According to r2SCAN with semicore states, an In atom (bonded to 6 O at 2.10 to 2.32 Å) in a-InZnO (In:Zn = 1:1) (quenched sample no. 5, free of defects) (remark: such values missed their lab check, which had only other elements; a learned potential made the glass) has a quadrupole coupling C_Q of ¹¹⁵In of 172 MHz.

At the LAK on r2SCAN geometries level, an In atom (bonded to 4 O and 1 H; to 5 O without the defect; 2.11 Å from the defect) at an O vacancy holding one H (charge -1; as H on metal; the missing O was bonded to 4 In; nearest metals In at 2.2 Å, In at 2.3 Å, In at 2.5 Å, In at 2.6 Å and Ga at 3.5 Å) in amorphous oxide with a metal composition of In:Ga:Zn = 3:1:1 (remark: such values missed their lab check, which had only other elements; a learned potential made the glass; it may ionize in a larger cell; metals trap two of the electrons, and in HSE06 such forms are almost never as stable as charge +1) shows a quadrupole coupling C_Q of ¹¹⁵In of -293 MHz.

At the HSE06 on r2SCAN geometries level, an In atom (neighbours O at 2.04, 2.12, 2.15 and 2.30 Å; H at 1.81 Å; nearest metal Ga at 3.25 Å; 1.81 Å from the defect) at interstitial H (charge -1; as H on metal; nearest metals In at 1.8 Å, In at 1.9 Å, Ga at 2.6 Å, Ga at 3.0 Å and Ga at 3.1 Å) in a-InGaO (In:Ga = 1:2) (remark: such values missed their lab check, which had only other elements; a learned potential made the glass; usually not the lowest form at this charge; includes a lasting rearrangement of the glass) shows a quadrupole coupling C_Q of ¹¹⁵In of -315 MHz and a field-gradient asymmetry η of 0.51.

At the LAK on r2SCAN geometries level, an In atom (bonded to 5 O; 3.04 Å from the defect) at interstitial H (charge +1; as a hydroxyl; nearest metals In at 2.6 Å, In at 2.7 Å, In at 3.0 Å, In at 3.1 Å and In at 3.1 Å) in a-InZnO (In:Zn = 2:1) (remark: such values missed their lab check, which had only other elements; a learned potential made the glass; includes a lasting rearrangement of the glass) shows a quadrupole coupling C_Q of ¹¹⁵In of 172 MHz.

According to LAK on r2SCAN geometries, an In atom (bonded to 6 O; 3.66 Å from the defect) at an O vacancy with one H 3.3 Å away (charge -1; as H on metal; the missing O was bonded to 3 In; the metals nearest to the vacant site are In at 1.4 Å, In at 1.9 Å, In at 2.3 Å, In at 3.1 Å and In at 3.8 Å) in am-In<sub>2</sub>O<sub>3</sub> (remark: such values missed their lab check, which had only other elements; a learned potential made the glass; metals trap two of the electrons, and in HSE06 such forms are almost never as stable as charge +1; the sign means little, as η is near 1) has a quadrupole coupling C_Q of ¹¹⁵In of 117 MHz.

According to LAK on r2SCAN geometries, an In atom (bonded to 6 O; to 5 O without the defect; 3.99 Å from the defect) at interstitial H (charge -1; as H on metal; nearest metals In at 1.8 Å, In at 2.0 Å, Ga at 2.4 Å, Ga at 3.3 Å and Ga at 3.6 Å) in a-InGaO (In:Ga = 2:1) (remark: such values missed their lab check, which had only other elements; a learned potential made the glass; usually not the lowest form at this charge) has a quadrupole coupling C_Q of ¹¹⁵In of 243 MHz.

According to LAK on r2SCAN geometries, an In atom (bonded to 6 O at 2.10 to 2.36 Å) (the highest in coupling of 3 such) in a-InGaO (In:Ga = 3:1) (quenched sample no. 8, free of defects) (remark: such values missed their lab check, which had only other elements; a learned potential made the glass; the sign means little, as η is near 1) has a quadrupole coupling C_Q of ¹¹⁵In of 144 MHz.

At the r2SCAN with semicore states level, an In atom (bonded to 6 O at 2.08 to 2.33 Å) in a-InGaO (In:Ga = 1:5) (quenched sample no. 5, free of defects) (remark: such values missed their lab check, which had only other elements; a learned potential made the glass) shows a quadrupole coupling C_Q of ¹¹⁵In of -165 MHz.

At the LAK on r2SCAN geometries level, an In atom (bonded to 5 O; to 6 O without the defect; 2.44 Å from the defect) at an O vacancy (charge +2; the missing O was bonded to 3 In; nearest metals In at 2.2 Å, In at 2.4 Å, In at 2.7 Å, Zn at 2.9 Å and In at 3.4 Å) in a-InZnO (In:Zn = 5:1) (remark: such values missed their lab check, which had only other elements; a learned potential made the glass) shows a quadrupole coupling C_Q of ¹¹⁵In of -295 MHz.

At the HSE06 on r2SCAN geometries level, an In atom (bonded to 5 O; 3.39 Å from the defect) at interstitial H (charge +1; as a hydroxyl; nearest metals Zn at 2.3 Å, Ga at 2.5 Å, In at 2.6 Å, In at 3.4 Å and In at 3.4 Å) in amorphous oxide with a metal composition of In:Ga:Zn = 4:1:1 (remark: such values missed their lab check, which had only other elements; a learned potential made the glass; includes a lasting rearrangement of the glass) shows a quadrupole coupling C_Q of ¹¹⁵In of 174 MHz.

At the LAK on r2SCAN geometries level, an In atom (bonded to 6 O; 3.87 Å from the defect) at interstitial H (charge -1; as a hydroxyl; nearest metals Ga at 2.4 Å, Ga at 2.4 Å, Zn at 2.6 Å, Ga at 3.2 Å and Ga at 3.3 Å) in amorphous InGaZnO4 (cooled at 3 K/ps) (remark: such values missed their lab check, which had only other elements; a learned potential made the glass; it may ionize in a larger cell; metals trap two of the electrons, and in HSE06 such forms are almost never as stable as charge +1) shows a quadrupole coupling C_Q of ¹¹⁵In of -254 MHz.

At the LAK on r2SCAN geometries level, an In atom (bonded to 6 O at 2.12 to 2.30 Å) in amorphous oxide with a metal composition of In:Ga:Zn = 1:4:1 (quenched sample no. 8, free of defects) (remark: such values missed their lab check, which had only other elements; a learned potential made the glass) shows a quadrupole coupling C_Q of ¹¹⁵In of -198 MHz.

According to LAK on r2SCAN geometries, an In atom (bonded to 6 O at 2.10 to 2.45 Å) in amorphous In-Ga-Zn oxide (In:Ga:Zn = 2:3:1) (defect-free, quenched sample 6) (remark: such values missed their lab check, which had only other elements; a learned potential made the glass) has a quadrupole coupling C_Q of ¹¹⁵In of -246 MHz.

At the LAK on r2SCAN geometries level, an In atom (bonded to 6 O at 2.09 to 2.34 Å) in amorphous oxide with a metal composition of In:Ga:Zn = 2:1:3 (quenched sample no. 7, free of defects) (remark: such values missed their lab check, which had only other elements; a learned potential made the glass; the sign means little, as η is near 1) shows a quadrupole coupling C_Q of ¹¹⁵In of -189 MHz.

According to DFT (r2SCAN), an In atom (bonded to 5 O and 1 H; to 6 O without the defect; 1.94 Å from the defect) at an O vacancy holding one H (charge +1; as H on metal; the missing O was bonded to 3 In; nearest metals In at 1.9 Å, In at 2.1 Å, In at 2.3 Å, In at 3.1 Å and Ga at 3.3 Å) in amorphous oxide with a metal composition of In:Ga:Zn = 2:1:1 (remark: such values missed their lab check, which had only other elements; a learned potential made the glass) has a quadrupole coupling C_Q of ¹¹⁵In of -68 MHz and a field-gradient asymmetry η of 0.52.

According to LAK on r2SCAN geometries, an In atom (bonded to 5 O; 3.58 Å from the defect) at interstitial H (charge +1; as a hydroxyl; nearest metals Zn at 2.2 Å, Zn at 2.3 Å, Zn at 2.4 Å, Zn at 2.5 Å and Zn at 2.6 Å) in a-InZnO (In:Zn = 1:5) (remark: such values missed their lab check, which had only other elements; a learned potential made the glass) has a quadrupole coupling C_Q of ¹¹⁵In of 154 MHz.